CuSc5Se4 (I4/m)
functional: HSE06
remark: without scattering by electrons; metallic, and in good metals electrons carry most of the heat; the lattice part leaves out scattering by electrons, so may be too high
κph(300 K) along a from HSE06 Boltzmann transport calculations: 13.29 W m-1 K-1
HSE06-BTE κl ∥ b at 300 K: 13.29 W m-1 K-1
κL,c (300 K, BTE, HSE06): 17.70 W m-1 K-1
HSE06-BTE average κ_lat at 300 K with no isotope scattering: 15.41 W m-1 K-1
HSE06 BTE lattice thermal conductivity κL in the best-conducting direction at 300 K: 17.70 W m-1 K-1